First-principles data

## reaction Ir(C2H4)2(Cp)* → Ir(cyclo[CCHCHCHCH])(C2H4)2* + H* on Ir(211) precovered with 7.7 CO per nm², slab cell with a surface area of 1.82 nm²
harmonic transition-state theory on RPBE//rev-vdW-DF2 results
remark: the barrier may be far too high, as the top wasn't joined to the reactant; no saddle, as the path falls straight to the products; may be too fast, as any rise to the separated fragments isn't counted; the reactant is unbound in this method, so this means little
log10 of the forward rate constant in s⁻¹ at 200 °C: -5.0
log10 of the forward rate constant in s⁻¹ at 300 °C: -2.0
log10 of the forward rate constant in s⁻¹ at 400 °C: 0.1

## step RuCl₄* → RuCl₃* + Cl* on I-precovered CsCl-type RuSi(110) (Ru/Si termination, 4.1 I nm⁻²), surface cell area 0.97 nm²
harmonic transition-state theory on r²SCAN+rVV10//rev-vdW-DF2 results
remark: the same calculation in rev-vdW-DF2 missed its lab check on clean surfaces' barriers; the layer rearranges into a higher form than its reference, and a lower one may exist; an adsorbed state may be short-lived; the saddle has no imaginary mode on a rigid slab; may be too fast, as any rise to the separated fragments isn't counted; may be bound too weakly, as this method favours another spin
log10 of the forward rate constant in s⁻¹ at 200 °C: 6.2
log10 of the forward rate constant in s⁻¹ at 300 °C: 7.3
log10 of the forward rate constant in s⁻¹ at 400 °C: 8.0

## F–H bond scission of HF* to F* + H* over Pt(111)
harmonic transition-state theory on r²SCAN+rVV10//rev-vdW-DF2 results
remark: the same calculation in rev-vdW-DF2 missed its lab check on barriers
log10 of the forward rate constant in s⁻¹ at 200 °C: 4.3
log10 of the forward rate constant in s⁻¹ at 300 °C: 5.4
log10 of the forward rate constant in s⁻¹ at 400 °C: 6.1
lg(k<sub>rev</sub>/s⁻¹) at 300 °C, site-normalised, unit coverages: 9.3
log10 of the reactive sticking coefficient at 300 °C: -5.6

## the reaction TaI2* → TaI* + I* on Al-terminated Al3Ta(110) precovered with 17.2 Al per nm², 1.4 nm² cell
harmonic transition-state theory on rev-vdW-DF2 results
remark: this method missed its lab check on clean surfaces' barriers; the surface itself rearranges; an adsorbed state may be short-lived
log10 of the forward rate constant in s⁻¹ at 200 °C: 9.3
log10 of the forward rate constant in s⁻¹ at 300 °C: 10.0
log10 of the forward rate constant in s⁻¹ at 400 °C: 10.4

## reaction SiH3N(CH3)2* → SiH2N(CH3)2* + H* on Si-terminated MnP-type RhSi(011) (axes b < a < c) precovered with 3.8 PF3 per nm², slab cell with a surface area of 1.58 nm²
harmonic transition-state theory on RPBE//rev-vdW-DF2 results
remark: the layer rearranges into a higher form than its reference, and a lower one may exist; an adsorbed state may be short-lived; it may split as it lands; may be too fast, as any rise to the separated fragments isn't counted; the reactant is unbound in this method, so this means little
log10 of the forward rate constant in s⁻¹ at 200 °C: 12.9
log10 of the forward rate constant in s⁻¹ at 300 °C: 12.9
log10 of the forward rate constant in s⁻¹ at 400 °C: 13.0

## TiI<sub>2</sub>* → TiI* + I* on Si/Ti-terminated Ti<sub>5</sub>Si<sub>3</sub>(0001)
harmonic transition-state theory on rev-vdW-DF2 results
remark: this method missed its lab check on barriers
log10 of the forward rate constant in s⁻¹ at 200 °C: 11.7
log10 of the forward rate constant in s⁻¹ at 300 °C: 11.8
log10 of the forward rate constant in s⁻¹ at 400 °C: 11.9

## H<sub>2</sub>O* → OH* + H* on Ru(10-15) with 0.6 p-cymene molecules per nm² preadsorbed, 1.69 nm² cell, cymene: p-cymene
harmonic transition-state theory on r²SCAN+rVV10//rev-vdW-DF2 results
remark: the same calculation in rev-vdW-DF2 missed its lab check on clean surfaces' barriers; the search may have missed a lower arrangement of the layer
log10 of the forward rate constant in s⁻¹ at 200 °C: 7.0
log10 of the forward rate constant in s⁻¹ at 300 °C: 8.0
log10 of the forward rate constant in s⁻¹ at 400 °C: 8.7
lg(k<sub>rev</sub>/s⁻¹) at 300 °C, site-normalised, unit coverages: -1.1

## Al(CH<sub>3</sub>)<sub>3</sub>I_ads + Cu_ads → Al(CH<sub>3</sub>)<sub>2</sub>I_ads + Cu(CH<sub>3</sub>)_ads on the η2-CuAl(001) surface (axes b < c < a) terminated by both Al and Cu
harmonic transition-state theory on rev-vdW-DF2 results
remark: this method missed its lab check on barriers; the barrier may be too low, as DFT didn't follow the whole path
log10 of the forward rate constant in s⁻¹ at 200 °C, per site at unit coverages: 8.9
log10 of the forward rate constant in s⁻¹ at 300 °C, per site at unit coverages: 9.7
log10 of the forward rate constant in s⁻¹ at 400 °C, per site at unit coverages: 10.2
lg(k<sub>rev</sub>/s⁻¹) at 300 °C, site-normalised, unit coverages: 2.5

## W(CH₃)Br₄* → WBr₄* + CH₃* on W(110)
harmonic transition-state theory on RPBE//rev-vdW-DF2 results
remark: the saddle has no imaginary mode on a rigid slab; further bonds break past the saddle
log10 of the forward rate constant in s⁻¹ at 200 °C: 12.0
log10 of the forward rate constant in s⁻¹ at 300 °C: 12.0
log10 of the forward rate constant in s⁻¹ at 400 °C: 12.1

## the reaction cyclo[CH2CH2CHCHCH]* → CpH* + H* on Mo/Si-terminated tetragonal MoSi2(110)
harmonic transition-state theory on RPBE//rev-vdW-DF2 results
log10 of the forward rate constant in s⁻¹ at 200 °C: 8.1
log10 of the forward rate constant in s⁻¹ at 300 °C: 8.9
log10 of the forward rate constant in s⁻¹ at 400 °C: 9.5
lg(k<sub>rev</sub>/s⁻¹) at 300 °C, site-normalised, unit coverages: 8.2

## step in which surface-bound cyclopentadienyl reacts with one O adatom to leave the CCHCHCHCH ring and OH bound to Cu(111)
harmonic transition-state theory on r²SCAN+rVV10//rev-vdW-DF2 results
remark: the same calculation in rev-vdW-DF2 missed its lab check on barriers
log10 of the forward rate constant in s⁻¹ at 200 °C, per site at unit coverages: 1.6
log10 of the forward rate constant in s⁻¹ at 300 °C, per site at unit coverages: 3.5
log10 of the forward rate constant in s⁻¹ at 400 °C, per site at unit coverages: 4.9
lg(k<sub>rev</sub>/s⁻¹) at 300 °C, site-normalised, unit coverages: 8.4

## the reaction Al(N(CH3)2)F2* → Al(N(CH3)2)F* + F* on Al-terminated NiAl(100)
harmonic transition-state theory on rev-vdW-DF2 results
remark: this method missed its lab check on barriers
log10 of the forward rate constant in s⁻¹ at 200 °C: 8.1
log10 of the forward rate constant in s⁻¹ at 300 °C: 9.0
log10 of the forward rate constant in s⁻¹ at 400 °C: 9.6
lg(k<sub>rev</sub>/s⁻¹) at 300 °C, site-normalised, unit coverages: 8.7
log10 of the reactive sticking coefficient at 300 °C: 0.0

## C<sub>2</sub>H<sub>6</sub>(ads) → C<sub>2</sub>H<sub>5</sub>(ads) + H(ads) on Si-terminated Mo<sub>5</sub>Si<sub>3</sub>(110)
harmonic transition-state theory on rev-vdW-DF2 results
remark: this method missed its lab check on barriers; the barrier may be too low, as DFT didn't follow the whole path
log10 of the forward rate constant in s⁻¹ at 200 °C: 1.3
log10 of the forward rate constant in s⁻¹ at 300 °C: 2.9
log10 of the forward rate constant in s⁻¹ at 400 °C: 4.1
lg(k<sub>rev</sub>/s⁻¹) at 300 °C, site-normalised, unit coverages: 2.0
log10 of the reactive sticking coefficient at 300 °C: -8.8

## the reaction cyclo[C(CH2CH3)(SiCl)CHCHCHCH]* → (EtCp)* + SiCl* on Co/Si-terminated CoSi2(110)
harmonic transition-state theory on optB88-vdW//rev-vdW-DF2 results
remark: the same calculation in rev-vdW-DF2 missed its lab check on barriers
log10 of the forward rate constant in s⁻¹ at 200 °C: 4.5
log10 of the forward rate constant in s⁻¹ at 300 °C: 6.1
log10 of the forward rate constant in s⁻¹ at 400 °C: 7.3
lg(k<sub>rev</sub>/s⁻¹) at 300 °C, site-normalised, unit coverages: 4.0

## elementary step CH<sub>3</sub>CH<sub>2</sub>I* → CH<sub>2</sub>CH<sub>2</sub>I* + H* on Rh(111) precovered with 1.9 cyclopentadienyl groups per nm², slab cell with a surface area of 1.57 nm²
harmonic transition-state theory on r²SCAN+rVV10//rev-vdW-DF2 results
remark: the same calculation in rev-vdW-DF2 missed its lab check on clean surfaces' barriers; only an estimate, as no saddle converged; the slab's lower magnetic state isn't used; further bonds break past the saddle
log10 of the forward rate constant in s⁻¹ at 200 °C: 6.3
log10 of the forward rate constant in s⁻¹ at 300 °C: 7.4
log10 of the forward rate constant in s⁻¹ at 400 °C: 8.1

## reaction Al(N(CH3)2)2* → Al(N(CH3)2)* + N(CH3)2* on Al-terminated D023-ZrAl3(110)
harmonic transition-state theory on rev-vdW-DF2 results
remark: this method missed its lab check on barriers
log10 of the forward rate constant in s⁻¹ at 200 °C: 4.6
log10 of the forward rate constant in s⁻¹ at 300 °C: 6.2
log10 of the forward rate constant in s⁻¹ at 400 °C: 7.3
lg(k<sub>rev</sub>/s⁻¹) at 300 °C, site-normalised, unit coverages: 6.6

## reaction Mo(CH2CHCH2)Cp(CO)2* → Mo(cyclo[CCHCHCHCH])(CH2CHCH2)(CO)2* + H* on Mo(321) precovered with 6.6 CO per nm², slab cell with a surface area of 1.67 nm²
harmonic transition-state theory on r²SCAN+rVV10//rev-vdW-DF2 results
remark: the same calculation in rev-vdW-DF2 missed its lab check on clean surfaces' barriers; an adsorbate's ring lies on the surface, and has nearly left its metal; the barrier may be far too high, as the path may not begin at the reactant's lowest pose; the barrier may be too low, as DFT didn't follow the whole path; may be too fast, as any rise to the separated fragments isn't counted
log10 of the forward rate constant in s⁻¹ at 200 °C: -1.8
log10 of the forward rate constant in s⁻¹ at 300 °C: 1.0
log10 of the forward rate constant in s⁻¹ at 400 °C: 3.0

## splitting of surface-bound AlCl₃ into adsorbed AlCl₂ and one chlorine adatom on the aluminum-terminated (110) face of Al₃Ti precovered with 15.0 fluorine atoms per square nanometer, surface cell area 1.4 nm²
harmonic transition-state theory on rev-vdW-DF2 results
remark: this method missed its lab check on clean surfaces' barriers; the surface itself rearranges; the layer rearranges into a lower form than its reference; an adsorbed state may be short-lived; the saddle has no imaginary mode on a rigid slab; counts from the reactant's rearranged layer; may include a further rebuilding of the surface; may be too fast, as any rise to the separated fragments isn't counted
log10 of the forward rate constant in s⁻¹ at 200 °C: 5.9
log10 of the forward rate constant in s⁻¹ at 300 °C: 7.0
log10 of the forward rate constant in s⁻¹ at 400 °C: 7.8

## reaction Co(Me-amd)2* → Co(Me-amd)* + Me-amd* on Co/Si-terminated CoSi(100) precovered with 14.1 Si per nm², 1.56 nm² cell, Me-amd: N,N'-dimethylacetamidinate
harmonic transition-state theory on optB88-vdW//rev-vdW-DF2 results
remark: the same calculation in rev-vdW-DF2 missed its lab check on clean surfaces' barriers; the surface itself rearranges; the barrier may be far too high, as the path may not begin at the reactant's lowest pose; the saddle is mainly another motion than the bond's breaking; may be too fast, as any rise to the separated fragments isn't counted; DFT didn't follow the whole path
log10 of the forward rate constant in s⁻¹ at 200 °C: -1.5
log10 of the forward rate constant in s⁻¹ at 300 °C: 0.7
log10 of the forward rate constant in s⁻¹ at 400 °C: 2.2

## surface reaction Ta(CH<sub>3</sub>O)<sub>4</sub>(NH<sub>3</sub>)* → Ta(CH<sub>3</sub>O)<sub>3</sub>(NH<sub>3</sub>)* + CH<sub>3</sub>O* on the N termination of ε-phase TaN(10-11)
harmonic transition-state theory on optB88-vdW//rev-vdW-DF2 results
remark: the same calculation in rev-vdW-DF2 missed its lab check on barriers; the barrier may be too low, as DFT didn't follow the whole path
log10 of the forward rate constant in s⁻¹ at 200 °C: 9.7
log10 of the forward rate constant in s⁻¹ at 300 °C: 10.4
log10 of the forward rate constant in s⁻¹ at 400 °C: 10.8
lg(k<sub>rev</sub>/s⁻¹) at 300 °C, site-normalised, unit coverages: 5.1

## CH<sub>3</sub>CCHCCH<sub>2</sub>(ads) → CH<sub>2</sub>CCHCCH<sub>2</sub>(ads) + H(ads) on RuAl(100) (Al termination, Al precoverage 7.4 nm⁻²), slab cell with a surface area of 1.07 nm²
harmonic transition-state theory on optB88-vdW//rev-vdW-DF2 results
remark: the same calculation in rev-vdW-DF2 missed its lab check on clean surfaces' barriers
log10 of the forward rate constant in s⁻¹ at 200 °C: -0.3
log10 of the forward rate constant in s⁻¹ at 300 °C: 1.9
log10 of the forward rate constant in s⁻¹ at 400 °C: 3.4
lg(k<sub>rev</sub>/s⁻¹) at 300 °C, site-normalised, unit coverages: 2.9

## reaction Ni(iPr-dad)2* → Ni(iPr-dad)* + iPr-dad* on Ni/Si-terminated NiSi(111) precovered with 3.9 Cl per nm², 1.54 nm² cell, iPr-dad: 1,4-diisopropyl-1,4-diazabutadiene
harmonic transition-state theory on r²SCAN+rVV10//rev-vdW-DF2 results
remark: the same calculation in rev-vdW-DF2 missed its lab check on clean surfaces' barriers; includes a transfer of charge that depends on the cell, and is probably overstated; the search may have missed a lower arrangement of the layer; may be too fast, as any rise to the separated fragments isn't counted
log10 of the forward rate constant in s⁻¹ at 200 °C: -2.4
log10 of the forward rate constant in s⁻¹ at 300 °C: 0.5
log10 of the forward rate constant in s⁻¹ at 400 °C: 2.5

## the reaction SiH2Cl2* → SiHCl2* + H* on Sc/Si-terminated ScSi(010) (axes c < a < b)
harmonic transition-state theory on RPBE//rev-vdW-DF2 results
remark: a much lower path may exist; it probably has a faster way to split; DFT didn't follow the whole path; a reactant or product has no intact minimum
log10 of the forward rate constant in s⁻¹ at 200 °C: -4.4
log10 of the forward rate constant in s⁻¹ at 300 °C: -1.4
log10 of the forward rate constant in s⁻¹ at 400 °C: 0.7
log10 of the reactive sticking coefficient at 300 °C: -3.9

## Si<sub>2</sub>Cl<sub>6</sub>* → SiCl<sub>2</sub>SiCl<sub>3</sub>* + Cl* on Si-terminated C54-TiSi<sub>2</sub>(111) with 8.8 Br/nm² preadsorbed, slab cell with a surface area of 1.36 nm²
harmonic transition-state theory on rev-vdW-DF2 results
remark: this method missed its lab check on clean surfaces' barriers; the surface itself rearranges; the layer rearranges into a lower form than its reference; the layer has a lower arrangement that the search missed; the barrier may be too high, as the path starts above the reactants' lowest state; counts from the reactant's rearranged layer; the top may be too high, as its layer is in a higher form than the reactant's; the search may have missed a lower arrangement of the layer; may include a further rebuilding of the surface; the layer is metastable; the barrier may be too low, as DFT didn't follow the whole path; may be too fast, as any rise to the separated fragments isn't counted
log10 of the forward rate constant in s⁻¹ at 200 °C: -18.8
log10 of the forward rate constant in s⁻¹ at 300 °C: -13.2
log10 of the forward rate constant in s⁻¹ at 400 °C: -9.3

## reaction Hf(cyclo[CCHCHCHCH])(N(CH3)2)3* → Hf(N(CH3)2)3* + cyclo[CCHCHCHCH]* on Hf/N-terminated HfN(100)
harmonic transition-state theory on RPBE//rev-vdW-DF2 results
remark: an adsorbate's ring lies on the surface, and has nearly left its metal; no saddle was found on the path
log10 of the forward rate constant in s⁻¹ at 200 °C: 5.1
log10 of the forward rate constant in s⁻¹ at 300 °C: 6.6
log10 of the forward rate constant in s⁻¹ at 400 °C: 7.7

## the reaction Al(acac)I2* → AlI2* + acac* on Al/Cu-terminated θ-CuAl2(101), acac: acetylacetonate
harmonic transition-state theory on r²SCAN+rVV10//rev-vdW-DF2 results
remark: the same calculation in rev-vdW-DF2 missed its lab check on barriers; the path may rise further; only an estimate, as no saddle converged
log10 of the forward rate constant in s⁻¹ at 200 °C: 13.0
log10 of the forward rate constant in s⁻¹ at 300 °C: 13.1
log10 of the forward rate constant in s⁻¹ at 400 °C: 13.1
log10 of the reactive sticking coefficient at 300 °C: 0.0

## the reaction BH2OC(CH3)(CHC(CH3)(O))* → BHOC(CH3)(CHC(CH3)(O))* + H* on Co(0001)
harmonic transition-state theory on optB88-vdW//rev-vdW-DF2 results
remark: the same calculation in rev-vdW-DF2 missed its lab check on barriers; a lower, chelated state may have been missed
log10 of the forward rate constant in s⁻¹ at 200 °C: 12.1
log10 of the forward rate constant in s⁻¹ at 300 °C: 12.4
log10 of the forward rate constant in s⁻¹ at 400 °C: 12.6

## the reaction AlH(CH2CHCH2)* → Al(CH2CHCH2)* + H* on Al-terminated Ni2Al3(10-11)
harmonic transition-state theory on rev-vdW-DF2 results
remark: this method missed its lab check on barriers
log10 of the forward rate constant in s⁻¹ at 200 °C: 9.7
log10 of the forward rate constant in s⁻¹ at 300 °C: 10.3
log10 of the forward rate constant in s⁻¹ at 400 °C: 10.8
lg(k<sub>rev</sub>/s⁻¹) at 300 °C, site-normalised, unit coverages: 10.9